- beta-Si3N4 (P63/m), C on N's site next to interstitial O, charge 0, Cs symmetry, atom: the defect's C, with 1 O and 3 Si as neighbours: HSE06 at r²SCAN's lattice highest local vibrational mode (LVM) frequency with only this atom allowed to move 885 1/cm
- F on O's site in amorphous InGaZnO4, charge +1, as a fluoride ion, with F bonded to Ga at 2.04 Å, Ga at 2.13 Å, In at 2.27 Å: r2SCAN (remark: a learned potential made the glass) maximum harmonic wavenumber ν̃_max of the defect atoms, host held fixed 357 1/cm, Bader effective charge of that F -0.80 e